Within r²SCAN, MnRh14Ir (space group P4/mmm) is found to have a ⟨q_Bader⟩(Mn) of 0.91 e, a ⟨q_Bader⟩(Rh) of -0.05 e and a ⟨q_Bader⟩(Ir) of -0.18 e.

Rb3CdBr5 (space group I4/mcm, no. 140) was studied in r2SCAN+rVV10, where its ⟨q_Bader⟩(Rb) equals 0.85 e, its ⟨q_Bader⟩(Cd) equals 1.00 e and its ⟨q_Bader⟩(Br) equals -0.71 e.

LaCo2SnSb (space group P4/nmm, no. 129) was studied in r²SCAN, where its ⟨q_Bader⟩(La) equals 1.52 e, its ⟨q_Bader⟩(Co) equals -0.43 e, its ⟨q_Bader⟩(Sn) equals -0.11 e and its ⟨q_Bader⟩(Sb) equals -0.56 e.

KSrFeAmO6 (space group F-43m, no. 216) was studied in r2SCAN+U, where its ⟨q_Bader⟩(K) equals 0.84 e, its ⟨q_Bader⟩(Sr) equals 1.66 e, its ⟨q_Bader⟩(Fe) equals 1.96 e, its ⟨q_Bader⟩(Am) equals 2.46 e and its ⟨q_Bader⟩(O) equals -1.15 e.

Within r²SCAN, NaEuAg2In4 (space group Amm2, no. 38) is found to have a ⟨q_Bader⟩(Na) of 0.81 e, a ⟨q_Bader⟩(Eu) of 1.27 e, a ⟨q_Bader⟩(Ag) of -0.72 e and a ⟨q_Bader⟩(In) of -0.16 e.

Ca3Au2Zn4 (space group C2/m, no. 12) was studied in r²SCAN, where its ⟨q_Bader⟩(Ca) equals 1.41 e, its ⟨q_Bader⟩(Au) equals -1.38 e and its ⟨q_Bader⟩(Zn) equals -0.37 e.

PbGaBrCl2 (space group P2_1/m, no. 11) was studied in r2SCAN+rVV10, where its ⟨q_Bader⟩(Pb) equals 1.29 e, its ⟨q_Bader⟩(Ga) equals 0.72 e, its ⟨q_Bader⟩(Br) equals -0.63 e and its ⟨q_Bader⟩(Cl) equals -0.69 e.

Within r²SCAN, SrGaGe3 (space group P2_1/m, no. 11) is found to have a ⟨q_Bader⟩(Sr) of 1.38 e, a ⟨q_Bader⟩(Ga) of 0.25 e and a ⟨q_Bader⟩(Ge) of -0.54 e.

Within r2SCAN+rVV10, Rb2SnTe2S (space group P-1, no. 2) is found to have a ⟨q_Bader⟩(Rb) of 0.81 e, a ⟨q_Bader⟩(Sn) of 1.12 e, a ⟨q_Bader⟩(Te) of -0.86 e and a ⟨q_Bader⟩(S) of -1.01 e.

RbCoTiS3 (space group P21/m) was studied in r²SCAN, where its ⟨q_Bader⟩(Rb) equals 0.83 e, its ⟨q_Bader⟩(Co) equals 0.61 e, its ⟨q_Bader⟩(Ti) equals 1.81 e and its ⟨q_Bader⟩(S) equals -1.08 e.

Within r²SCAN, ScMgCd2 (space group Fm-3m) is found to have a ⟨q_Bader⟩(Sc) of 1.40 e, a ⟨q_Bader⟩(Mg) of 1.52 e and a ⟨q_Bader⟩(Cd) of -1.46 e.

TiCoRhAl (space group F-43m, no. 216) was studied in r²SCAN, where its ⟨q_Bader⟩(Ti) equals 1.46 e, its ⟨q_Bader⟩(Co) equals -0.93 e, its ⟨q_Bader⟩(Rh) equals -2.27 e and its ⟨q_Bader⟩(Al) equals 1.74 e.

Nb2CoB2 (space group Immm, no. 71) was studied in r²SCAN, where its ⟨q_Bader⟩(Nb) equals 1.22 e, its ⟨q_Bader⟩(Co) equals -0.41 e and its ⟨q_Bader⟩(B) equals -1.02 e.

BaC2 (space group C2/c) was studied in r²SCAN, where its ⟨q_Bader⟩(Ba) equals 1.56 e and its ⟨q_Bader⟩(C) equals -0.78 e.

SrCaPd2Zn2 (space group P-3m1, no. 164) was studied in r²SCAN, where its ⟨q_Bader⟩(Sr) equals 1.39 e, its ⟨q_Bader⟩(Ca) equals 1.39 e, its ⟨q_Bader⟩(Pd) equals -1.21 e and its ⟨q_Bader⟩(Zn) equals -0.18 e.

MnIn2SnBr6 (space group P2_1/c, no. 14) was studied in r2SCAN+U+rVV10, where its ⟨q_Bader⟩(Mn) equals 1.36 e, its ⟨q_Bader⟩(In) equals 0.75 e, its ⟨q_Bader⟩(Sn) equals 1.21 e and its ⟨q_Bader⟩(Br) equals -0.68 e.

Within r2SCAN+U, CrTiV2O6 (space group R3, no. 146) is found to have a ⟨q_Bader⟩(Cr) of 1.84 e, a ⟨q_Bader⟩(Ti) of 2.31 e, a ⟨q_Bader⟩(V) of 1.80 e and a ⟨q_Bader⟩(O) of -1.29 e.

Within r²SCAN, CsLiZn2H6 (space group C2/c, no. 15) is found to have a ⟨q_Bader⟩(Cs) of 0.85 e, a ⟨q_Bader⟩(Li) of 0.87 e, a ⟨q_Bader⟩(Zn) of 0.71 e and a ⟨q_Bader⟩(H) of -0.52 e.

Within r²SCAN, TlGd(SeO4)2 (space group P-3m1, no. 164) is found to have a ⟨q_Bader⟩(Tl) of 0.87 e, a ⟨q_Bader⟩(Gd) of 2.32 e, a ⟨q_Bader⟩(Se) of 3.04 e and a ⟨q_Bader⟩(O) of -1.16 e.

Within r²SCAN, ScHfPt (space group Pnma, no. 62) is found to have a ⟨q_Bader⟩(Sc) of 1.55 e, a ⟨q_Bader⟩(Hf) of 1.48 e and a ⟨q_Bader⟩(Pt) of -3.03 e.

Within r²SCAN, YZrFe4 (space group F-43m, no. 216) is found to have a ⟨q_Bader⟩(Y) of 1.43 e, a ⟨q_Bader⟩(Zr) of 1.21 e and a ⟨q_Bader⟩(Fe) of -0.66 e.

GeSb4Te4 (space group P-3m1, no. 164) was studied in r2SCAN+rVV10, where its ⟨q_Bader⟩(Ge) equals 0.43 e, its ⟨q_Bader⟩(Sb) equals 0.30 e and its ⟨q_Bader⟩(Te) equals -0.41 e.

Within r²SCAN, CaRuRhGe2 (space group I-4m2, no. 119) is found to have a ⟨q_Bader⟩(Ca) of 1.44 e, a ⟨q_Bader⟩(Ru) of -0.53 e, a ⟨q_Bader⟩(Rh) of -0.69 e and a ⟨q_Bader⟩(Ge) of -0.11 e.

RbLaPuCl6 (space group P-31c, no. 163) was studied in r2SCAN+U, where its ⟨q_Bader⟩(Rb) equals 0.89 e, its ⟨q_Bader⟩(La) equals 2.09 e, its ⟨q_Bader⟩(Pu) equals 1.64 e and its ⟨q_Bader⟩(Cl) equals -0.77 e.